{"formula": "K6ZnGa4Ge17Si12", "sg": "F-43m, cubic", "case": "temperature: 300", "xc": "Boltzmann equation in PET-MAD, on a structure that the potential relaxed and DFT didn't", "share of the lattice thermal conductivity that is tunnelling between modes at 300 K by the Boltzmann equation in a learned potential [%]": 26.11, "share of the heat-carrying phonons' scattering that is by four-phonon collisions at 300 K by the Boltzmann equation in a learned potential [%]": 6.4, "free path beyond which half of the heat is carried at 300 K by the Boltzmann equation in a learned potential [nm]": 6.3, "lattice thermal conductivity along a at 300 K by the Boltzmann equation in a learned potential [W/(m K)]": 0.76, "lattice thermal conductivity along b at 300 K by the Boltzmann equation in a learned potential [W/(m K)]": 0.76, "lattice thermal conductivity along c at 300 K by the Boltzmann equation in a learned potential [W/(m K)]": 0.76}
{"formula": "KPd2Se3", "sg": "P-3m1, trigonal", "xc": "r2SCAN+rVV10", "volume [Å³ per atom]": 25}
{"formula": "SrW6Br6Cl8", "sg": "R-3, rhombohedral", "case": "temperature: 300", "xc": "HSE06", "lattice thermal conductivity along c at 300 K by the Boltzmann equation in HSE06 [W/(m K)]": 0.38}
{"formula": "CaNi2F6", "sg": "P-31m, trigonal", "xc": "r2SCAN+U", "calculated least direct gap [eV]": 5.29}
{"formula": "MnCoZn2", "sg": "Immm", "xc": "r2SCAN", "largest atomic moment [μB]": 3.62, "size of the spin polarisation at Fermi level [%]": 22, "lead of parallel spins over the best other order [meV per magnetic atom]": 84}
{"formula": "ordered Ga0.2Al0.8N", "sg": "P3m1, trigonal", "xc": "r2SCAN", "energy of formation [eV per atom]": -1.4}
{"formula": "LiNbTcN3", "sg": "P63mc, hexagonal", "xc": "r2SCAN", "calculated band gap [eV]": 0.0}
{"formula": "Ti2NbGeC", "sg": "Cmcm, orthorhombic", "xc": "PBEsol", "density [g/cm³]": 6.57, "energy above competing phases [meV/atom]": -13, "states at Fermi level [per eV per atom]": 0.44}
{"formula": "LaPt3Se4", "sg": "Pm-3n", "xc": "r2SCAN+rVV10", "volume [Å³ per atom]": 22}
{"formula": "KTlF2", "sg": "P4/nmm, tetragonal", "xc": "HSE06", "calculated band gap [eV]": 4.0}
{"formula": "ScZr3C4", "sg": "Pm-3m", "case": "spin-orbit: if heavy", "xc": "phonons alone in r2SCAN, at 300 K", "phonon-limited resistivity at 300 K [μΩ cm]": 8.52, "mean free path of electrons at 300 K in r2SCAN, with any correction for spin-orbit coupling [nm]": 16.9}
{"formula": "rhombohedral NdOF", "sg": "R-3m", "xc": "r2SCAN+rVV10", "shear modulus [GPa]": 63, "Young's modulus [GPa]": 164}